crystal  space group  theory  theoretical Eg^dir [eV]
In₂SeTe  P3m1  GW (G₀W₀@PBE)  0.660